Relaxed structures from a DFT study of Te on Sb's site at the Ga core of the 90° Shockley partial in GaSb (F-43m)

They can include metastable forms and reference structures, such as a clean host or a free molecule. Learned potentials proposed many of the starting structures, and made any amorphous part.

The defect in the dipole's cell (Ga288Sb287Te, charge -1), relaxed in r2SCAN:
576
Lattice="21.2393 -21.3152 0.0118 23.7565 21.3152 -0.032 0 0 17.3492" pbc="T T T"
Sb 22.115 -18.206 0.018
Ga 24.585 -17.303 0.017
Sb 16.967 -14.645 0.013
Sb 24.482 -14.649 0.012
Ga 19.474 -13.755 0.017
Ga 26.945 -13.712 0.007
Sb 11.877 -11.112 0.021
Sb 19.439 -11.093 0.014
Sb 26.914 -11.074 0.004
Ga 21.947 -10.209 0.011
Sb 21.978 -7.552 0.014
Sb 29.417 -7.57 -0.002
Ga 16.984 -6.655 0.006
Ga 24.483 -6.658 0.009
Ga 31.906 -6.714 0.015
Ga 9.312 -6.632 0.019
Sb 31.928 -4.081 0.003
Sb 9.198 -3.956 0.024
Sb 17.11 -3.992 0.002
Sb 24.597 -4.003 0.015
Ga 4.148 -3.104 0.02
Ga 19.662 -3.112 0.008
Ga 27.1 -3.096 0.002
Sb 20.007 -0.464 0.01
Sb 27.399 -0.455 0.011
Ga 1.242 0.453 0.042
Ga 22.523 0.454 -0.003
Sb 30.428 3.049 -0.006
Sb 38.339 3.048 -0.002
Sb 22.858 3.101 0.006
Sb 15.51 3.229 0.005
Ga 33.036 3.862 0.037
Ga 17.997 4.047 0.007
Ga 25.388 4.002 0.005
Ga 40.829 4.009 -0.009
Sb 33.088 6.57 0.008
Sb 18.065 6.68 0.004
Sb 25.505 6.663 0.003
Ga 28.029 7.545 0.007
Ga 35.615 7.5 -0.01
Ga 20.551 7.562 -0.001
Sb 20.574 10.209 -0.002
Sb 28.065 10.212 0
Ga 15.613 11.051 0.015
Ga 23.062 11.105 -0.009
Ga 30.586 11.092 0.008
Sb 15.583 13.684 0.044
Sb 23.024 13.761 -0.015
Sb 30.559 13.767 -0.005
Ga 18.049 14.591 -0.019
Ga 25.515 14.653 -0.013
Sb 25.412 17.311 -0.02
Ga 20.397 18.183 -0.019
Ga 34.415 -3.281 0.115
Sb 3.784 -0.448 0.108
Ga 8.512 0.491 0.082
Ga 14.966 0.661 0.311
Sb 34.801 -0.689 0.479
Ga 12.708 0.668 1.39
Sb 37.483 -0.598 1.948
Sb 13.248 -3.873 2.04
Sb 11.861 3.149 2.033
Sb 30.627 -11.09 2.145
Ga 13.172 -6.571 2.102
Ga 37.992 -3.187 2.143
Sb 30.998 -0.48 2.102
Ga 42.53 0.466 2.143
Ga 7.017 4.071 2.14
Ga 14.28 4.141 2.141
Ga 9.415 7.601 2.102
Sb 21.657 17.285 2.142
Ga 24.122 18.192 2.146
Sb 18.381 -18.198 2.179
Ga 20.866 -17.295 2.186
Sb 20.747 -14.642 2.181
Sb 28.186 -14.609 2.158
Ga 15.645 -13.808 2.182
Ga 23.238 -13.754 2.179
Sb 15.645 -11.116 2.175
Sb 23.197 -11.1 2.176
Ga 33.13 -10.28 2.159
Ga 10.62 -10.177 2.192
Ga 18.169 -10.216 2.185
Ga 25.685 -10.198 2.177
Sb 33.115 -7.659 2.16
Sb 10.633 -7.474 2.187
Sb 18.208 -7.543 2.194
Sb 25.711 -7.549 2.176
Ga 35.587 -6.793 2.245
Ga 20.735 -6.664 2.186
Ga 28.206 -6.666 2.165
Sb 5.458 -3.969 2.197
Sb 20.857 -4.002 2.197
Sb 28.294 -4.015 2.166
Ga 23.382 -3.098 2.183
Ga 30.79 -3.14 2.174
Ga 7.963 -3.024 2.247
Ga 15.878 -3.045 2.151
Sb 16.4 -0.427 2.245
Sb 23.66 -0.446 2.201
Ga 18.899 0.446 2.209
Ga 26.187 0.464 2.163
Sb 4.59 3.105 2.174
Sb 19.151 3.098 2.178
Sb 26.624 3.103 2.175
Ga 36.925 3.834 2.16
Ga 21.651 3.999 2.178
Ga 29.2 3.971 2.17
Sb 29.288 6.645 2.175
Sb 36.875 6.551 2.154
Sb 21.766 6.655 2.169
Sb 14.348 6.752 2.17
Ga 31.839 7.489 2.19
Ga 16.847 7.555 2.173
Ga 24.267 7.559 2.17
Sb 16.856 10.186 2.177
Sb 24.307 10.219 2.165
Sb 31.867 10.19 2.174
Ga 19.331 11.089 2.166
Ga 26.812 11.115 2.166
Sb 19.29 13.735 2.158
Sb 26.789 13.779 2.16
Ga 21.765 14.634 2.155
Ga 29.297 14.68 2.168
Sb 23.79 20.851 2.159
Sb 35.564 -4.167 2.299
Ga 5.093 0.465 2.254
Sb 34.272 2.98 2.25
Sb 7.698 -0.357 2.433
Ga 33.472 0.416 2.469
Sb 12.663 -0.399 3.904
Ga 38.712 0.427 4.148
Ga 12.067 -2.991 4.25
Ga 10.664 4.118 4.239
Sb 16.966 -14.657 4.344
Sb 24.478 -14.653 4.348
Ga 19.474 -13.764 4.347
Ga 26.952 -13.758 4.343
Sb 19.444 -11.103 4.347
Sb 26.905 -11.115 4.34
Ga 14.388 -10.171 4.333
Ga 21.951 -10.215 4.345
Ga 29.387 -10.245 4.322
Sb 21.987 -7.557 4.347
Sb 29.379 -7.616 4.332
Sb 14.409 -7.474 4.314
Ga 31.88 -6.841 4.326
Ga 24.49 -6.655 4.344
Sb 31.873 -4.228 4.315
Sb 39.21 -4.052 4.324
Sb 24.606 -4.001 4.344
Ga 27.113 -3.105 4.336
Sb 27.367 -0.451 4.335
Sb 41.281 -0.465 4.262
Ga 29.868 0.428 4.276
Ga 1.253 0.459 4.333
Sb 15.435 3.102 4.285
Sb 22.862 3.103 4.349
Sb 38.32 3.073 4.312
Sb 8.199 3.236 4.335
Ga 17.928 3.98 4.34
Ga 25.392 4.008 4.34
Ga 40.83 3.996 4.307
Sb 18.04 6.631 4.338
Sb 10.657 6.744 4.253
Sb 25.513 6.673 4.338
Ga 20.529 7.532 4.337
Ga 35.623 7.493 4.331
Ga 13.131 7.605 4.338
Ga 28.037 7.565 4.335
Sb 13.122 10.225 4.338
Sb 20.562 10.184 4.329
Sb 28.085 10.238 4.333
Ga 23.05 11.091 4.333
Ga 30.61 11.137 4.332
Sb 23.014 13.747 4.325
Sb 30.618 13.827 4.328
Ga 18.053 14.617 4.328
Ga 25.502 14.641 4.326
Sb 25.39 17.297 4.317
Ga 20.413 18.199 4.305
Sb 22.122 -18.204 4.353
Ga 24.594 -17.302 4.357
Sb 11.878 -11.117 4.355
Ga 16.955 -6.615 4.36
Ga 9.384 -6.511 4.364
Sb 17.045 -3.942 4.378
Sb 9.409 -3.798 4.371
Ga 4.116 -3.116 4.354
Ga 19.619 -3.09 4.364
Sb 3.767 -0.455 4.354
Sb 19.952 -0.442 4.447
Ga 15.152 0.433 4.402
Ga 22.492 0.456 4.398
Sb 30.427 3.053 4.361
Ga 33.055 3.875 4.432
Sb 33.087 6.578 4.388
Ga 15.624 11.039 4.35
Sb 15.606 13.663 4.371
Ga 34.293 -3.298 4.467
Ga 8.799 0.678 4.711
Sb 33.805 -0.701 4.927
Ga 11.074 0.664 5.714
Sb 31.2 -0.658 6.279
Sb 37.711 -0.483 6.394
Ga 42.512 0.453 6.438
Sb 11.823 3.149 6.379
Ga 9.426 7.584 6.443
Sb 18.357 -18.208 6.515
Ga 20.849 -17.309 6.521
Sb 20.737 -14.652 6.521
Sb 28.186 -14.604 6.526
Ga 15.698 -13.751 6.512
Ga 23.23 -13.764 6.519
Sb 15.672 -11.078 6.499
Sb 23.19 -11.108 6.517
Sb 30.633 -11.097 6.488
Ga 10.62 -10.178 6.523
Ga 18.192 -10.2 6.513
Ga 25.679 -10.21 6.508
Ga 33.121 -10.241 6.517
Sb 25.702 -7.562 6.513
Sb 33.112 -7.619 6.521
Sb 10.632 -7.479 6.527
Sb 18.23 -7.536 6.51
Ga 35.604 -6.799 6.544
Ga 20.755 -6.658 6.515
Ga 28.198 -6.697 6.506
Ga 13.165 -6.562 6.502
Sb 28.266 -4.054 6.51
Sb 5.428 -4.007 6.512
Sb 20.881 -4.001 6.515
Sb 13.217 -3.87 6.499
Ga 30.762 -3.257 6.475
Ga 7.917 -3.051 6.515
Ga 23.41 -3.098 6.518
Ga 37.965 -3.149 6.478
Sb 23.744 -0.45 6.535
Ga 26.258 0.472 6.527
Sb 4.589 3.117 6.516
Sb 19.123 3.089 6.517
Sb 26.619 3.117 6.516
Ga 14.307 4.015 6.47
Ga 21.637 3.988 6.513
Ga 29.176 3.995 6.506
Ga 37.035 3.972 6.511
Ga 7.03 4.078 6.528
Sb 21.757 6.649 6.509
Sb 36.947 6.646 6.498
Sb 14.332 6.661 6.487
Sb 29.28 6.663 6.509
Ga 16.823 7.523 6.503
Ga 24.262 7.546 6.507
Ga 31.818 7.536 6.525
Sb 16.85 10.16 6.512
Sb 24.301 10.206 6.502
Sb 31.857 10.219 6.509
Ga 19.328 11.068 6.495
Ga 26.806 11.095 6.502
Sb 19.298 13.714 6.484
Sb 26.774 13.757 6.495
Ga 21.765 14.643 6.492
Ga 29.278 14.648 6.492
Sb 21.662 17.299 6.479
Ga 24.131 18.206 6.486
Sb 23.82 20.869 6.478
Sb 35.573 -4.174 6.578
Ga 15.809 -3.007 6.567
Sb 7.334 -0.434 6.613
Ga 4.856 0.457 6.564
Ga 18.663 0.451 6.607
Sb 34.517 3.042 6.589
Sb 16.06 -0.348 6.752
Ga 35.244 0.455 6.795
Sb 11.069 -0.413 8.213
Sb 14.446 -7.519 8.647
Sb 39.213 -4.089 8.625
Ga 11.706 -3.007 8.562
Sb 27.565 -0.455 8.624
Sb 41.382 -0.466 8.636
Ga 30.163 0.432 8.602
Ga 38.875 0.402 8.586
Sb 30.48 3.083 8.644
Ga 10.681 4.099 8.563
Sb 10.648 6.723 8.61
Ga 18.056 14.586 8.645
Ga 20.409 18.186 8.647
Sb 22.114 -18.207 8.693
Ga 24.584 -17.304 8.69
Sb 16.969 -14.644 8.687
Sb 24.485 -14.648 8.687
Ga 19.476 -13.753 8.691
Ga 26.949 -13.709 8.68
Sb 11.881 -11.101 8.695
Sb 19.443 -11.089 8.689
Sb 26.92 -11.07 8.679
Ga 14.403 -10.198 8.672
Ga 21.952 -10.204 8.686
Ga 29.412 -10.199 8.657
Sb 29.43 -7.557 8.674
Sb 21.989 -7.544 8.689
Ga 31.924 -6.697 8.688
Ga 9.299 -6.627 8.694
Ga 16.984 -6.647 8.682
Ga 24.497 -6.648 8.686
Sb 31.967 -4.052 8.687
Sb 9.211 -3.961 8.696
Sb 17.108 -3.986 8.678
Sb 24.624 -3.989 8.69
Ga 4.145 -3.105 8.694
Ga 19.662 -3.106 8.689
Ga 27.142 -3.095 8.687
Sb 20.018 -0.46 8.691
Ga 8.6 0.439 8.748
Ga 1.24 0.452 8.72
Ga 22.542 0.453 8.692
Sb 38.342 3.046 8.671
Sb 8.265 3.115 8.661
Sb 22.86 3.102 8.685
Sb 15.518 3.238 8.68
Ga 33.084 3.907 8.707
Ga 25.39 4.002 8.689
Ga 40.832 4.006 8.665
Ga 17.998 4.06 8.682
Sb 33.098 6.601 8.677
Sb 18.067 6.691 8.679
Sb 25.503 6.661 8.681
Ga 28.029 7.537 8.685
Ga 35.628 7.516 8.664
Ga 13.132 7.569 8.65
Ga 20.552 7.571 8.675
Sb 13.125 10.194 8.658
Sb 20.573 10.217 8.672
Sb 28.063 10.204 8.676
Ga 15.619 11.034 8.677
Ga 23.062 11.11 8.669
Ga 30.58 11.089 8.683
Sb 15.596 13.66 8.695
Sb 23.023 13.764 8.663
Sb 30.553 13.761 8.669
Ga 25.513 14.656 8.664
Sb 25.408 17.312 8.657
Ga 34.472 -3.272 8.789
Sb 3.778 -0.449 8.779
Ga 14.945 0.681 9.023
Sb 34.998 -0.689 9.183
Ga 12.658 0.674 10.012
Sb 37.57 -0.653 10.629
Sb 13.228 -3.862 10.683
Sb 11.876 3.161 10.7
Sb 28.186 -14.612 10.83
Sb 30.626 -11.09 10.823
Ga 33.124 -10.269 10.836
Sb 33.11 -7.646 10.847
Ga 28.223 -6.651 10.844
Ga 13.17 -6.553 10.774
Ga 38.02 -3.255 10.815
Ga 15.858 -3.046 10.823
Ga 26.342 0.447 10.833
Ga 42.515 0.463 10.825
Sb 4.588 3.105 10.847
Sb 26.652 3.1 10.844
Ga 36.936 3.858 10.83
Ga 7.018 4.066 10.791
Ga 14.286 4.157 10.808
Sb 29.302 6.627 10.843
Sb 36.888 6.568 10.827
Sb 21.764 6.659 10.844
Sb 14.354 6.764 10.843
Ga 9.413 7.6 10.773
Ga 16.851 7.566 10.848
Ga 24.266 7.559 10.847
Sb 24.304 10.219 10.841
Sb 31.868 10.192 10.847
Ga 19.331 11.095 10.84
Ga 26.81 11.111 10.841
Sb 19.288 13.739 10.833
Sb 26.785 13.775 10.836
Ga 21.762 14.639 10.831
Ga 29.292 14.675 10.841
Sb 21.651 17.29 10.82
Ga 24.118 18.195 10.823
Sb 23.783 20.854 10.84
Sb 18.379 -18.199 10.857
Ga 20.865 -17.295 10.861
Sb 20.748 -14.641 10.856
Ga 15.654 -13.796 10.857
Ga 23.239 -13.75 10.852
Sb 15.653 -11.106 10.85
Sb 23.203 -11.095 10.851
Ga 10.621 -10.172 10.867
Ga 18.176 -10.208 10.86
Ga 25.692 -10.189 10.851
Sb 10.634 -7.471 10.855
Sb 18.217 -7.534 10.867
Sb 25.726 -7.538 10.852
Ga 35.603 -6.849 10.896
Ga 20.747 -6.655 10.861
Sb 35.604 -4.24 10.943
Sb 5.451 -3.974 10.871
Sb 20.878 -3.992 10.868
Sb 28.336 -3.997 10.855
Ga 23.411 -3.089 10.86
Ga 30.843 -3.125 10.876
Ga 7.955 -3.029 10.903
Sb 31.157 -0.471 10.863
Sb 16.411 -0.432 10.917
Sb 23.765 -0.443 10.855
Ga 18.903 0.449 10.884
Ga 5.074 0.463 10.928
Sb 34.3 3.026 10.917
Sb 19.152 3.103 10.851
Ga 29.231 3.945 10.86
Ga 21.651 4.003 10.853
Ga 31.846 7.493 10.869
Sb 16.856 10.195 10.854
Sb 7.661 -0.364 11.074
Ga 33.671 0.436 11.125
Sb 12.682 -0.389 12.54
Ga 12.062 -2.978 12.898
Sb 41.249 -0.464 12.941
Ga 38.672 0.435 12.883
Sb 15.44 3.105 12.949
Ga 10.67 4.12 12.895
Sb 10.657 6.745 12.926
Sb 22.121 -18.203 13.029
Ga 24.592 -17.298 13.026
Sb 16.967 -14.657 13.02
Sb 24.479 -14.649 13.022
Ga 19.475 -13.763 13.022
Ga 26.953 -13.75 13.011
Sb 11.881 -11.113 13.028
Sb 19.448 -11.1 13.021
Sb 26.911 -11.105 13.014
Ga 14.39 -10.164 13.009
Ga 21.956 -10.211 13.02
Ga 29.393 -10.227 12.998
Sb 21.997 -7.553 13.021
Sb 29.394 -7.595 13.014
Sb 14.411 -7.465 12.982
Ga 31.886 -6.78 13.013
Ga 16.959 -6.613 13.032
Ga 24.501 -6.647 13.02
Ga 9.384 -6.513 13.031
Sb 31.926 -4.164 13.034
Sb 39.211 -4.066 13.023
Sb 24.632 -3.993 13.02
Sb 17.051 -3.941 13.038
Sb 9.408 -3.798 13.029
Ga 4.111 -3.117 13.026
Ga 19.627 -3.087 13.03
Ga 27.143 -3.092 13.027
Sb 3.76 -0.456 13.035
Sb 27.486 -0.45 13.038
Ga 1.244 0.458 13.018
Ga 22.537 0.452 13.041
Sb 22.873 3.103 13.016
Sb 38.309 3.086 12.992
Sb 8.197 3.25 12.998
Ga 17.93 3.987 13.012
Ga 25.407 3.998 13.014
Ga 40.827 3.995 12.986
Sb 18.039 6.639 13.014
Sb 25.519 6.664 13.007
Ga 20.528 7.537 13.011
Ga 35.627 7.498 13.007
Ga 13.131 7.609 13.009
Ga 28.045 7.552 13.005
Sb 13.12 10.228 13.013
Sb 20.56 10.189 13.005
Sb 28.088 10.228 13.002
Ga 15.623 11.039 13.032
Ga 23.048 11.093 13.009
Ga 30.612 11.133 13.008
Sb 23.01 13.749 13.002
Sb 30.618 13.824 13
Ga 18.049 14.605 13.01
Ga 25.5 14.641 13.001
Sb 25.384 17.297 12.995
Ga 20.407 18.2 12.986
Ga 34.393 -3.299 13.086
Sb 19.986 -0.441 13.1
Ga 15.162 0.438 13.062
Ga 30.04 0.373 13.123
Sb 30.45 3.036 13.055
Ga 33.057 3.878 13.11
Sb 33.095 6.58 13.064
Sb 15.6 13.66 13.056
Ga 8.724 0.677 13.339
Sb 34.01 -0.733 13.431
Ga 11.035 0.748 14.24
Sb 13.23 -3.86 15.144
Sb 37.694 -0.496 15.127
Ga 42.488 0.449 15.124
Sb 11.824 3.164 15.056
Ga 14.32 4.012 15.135
Ga 9.426 7.585 15.115
Sb 18.353 -18.208 15.194
Ga 20.848 -17.309 15.196
Sb 20.737 -14.651 15.196
Sb 28.183 -14.595 15.197
Ga 15.694 -13.755 15.187
Ga 23.23 -13.761 15.193
Sb 15.671 -11.081 15.171
Sb 23.193 -11.104 15.192
Sb 30.633 -11.096 15.162
Ga 10.622 -10.181 15.198
Ga 18.191 -10.203 15.187
Ga 25.682 -10.201 15.181
Ga 33.119 -10.237 15.19
Sb 25.712 -7.551 15.19
Sb 33.107 -7.615 15.197
Sb 10.633 -7.48 15.196
Sb 18.23 -7.539 15.182
Ga 35.597 -6.791 15.232
Ga 20.754 -6.66 15.186
Ga 28.207 -6.663 15.184
Ga 13.166 -6.565 15.175
Sb 5.426 -4.008 15.185
Sb 20.881 -4.003 15.182
Sb 28.308 -4.02 15.198
Ga 37.959 -3.157 15.175
Ga 7.922 -3.067 15.172
Ga 23.409 -3.1 15.185
Ga 30.786 -3.108 15.168
Ga 15.829 -3.012 15.234
Sb 23.74 -0.453 15.194
Sb 31.402 -0.55 15.197
Ga 4.853 0.462 15.242
Ga 26.251 0.461 15.182
Sb 4.586 3.121 15.188
Sb 19.128 3.091 15.185
Sb 26.627 3.108 15.189
Ga 21.643 3.987 15.18
Ga 29.187 3.995 15.191
Ga 37.016 3.967 15.195
Ga 7.022 4.09 15.188
Sb 21.76 6.648 15.179
Sb 36.943 6.64 15.173
Sb 14.331 6.659 15.158
Sb 29.281 6.662 15.184
Ga 16.822 7.528 15.183
Ga 24.267 7.543 15.176
Ga 31.821 7.529 15.204
Sb 16.845 10.167 15.198
Sb 24.303 10.204 15.173
Sb 31.86 10.215 15.185
Ga 19.326 11.067 15.175
Ga 26.809 11.092 15.171
Sb 19.293 13.713 15.169
Sb 26.776 13.756 15.166
Ga 21.759 14.644 15.168
Ga 29.282 14.646 15.164
Sb 21.655 17.301 15.161
Ga 24.125 18.207 15.164
Sb 23.804 20.869 15.158
Sb 35.565 -4.171 15.264
Sb 7.339 -0.445 15.279
Ga 18.688 0.452 15.262
Sb 34.5 3.03 15.269
Sb 16.083 -0.354 15.4
Ga 35.212 0.44 15.435
Te 11.052 -0.426 16.873
Ga 29.943 0.399 17.198
Ga 10.688 4.105 17.243
Ga 14.399 -10.207 17.345
Ga 29.405 -10.207 17.33
Sb 14.445 -7.524 17.319
Sb 39.198 -4.085 17.326
Ga 11.732 -3.126 17.251
Sb 41.367 -0.47 17.325
Ga 38.868 0.409 17.292
Sb 8.259 3.156 17.334
Sb 10.648 6.728 17.285
Ga 13.136 7.565 17.324
Sb 13.126 10.19 17.328
